DFT results

[r2SCAN meta-GGA] LiLa2C3O9F (space group P-6m2): crystal density = 4.239 g/cm^3, average nearest-neighbor distance = 1.540 angstrom, lattice parameter a = 5.063 angstrom, c = 8.536 angstrom, average of the 6 shortest interatomic distances from the Li site = 2.269 angstrom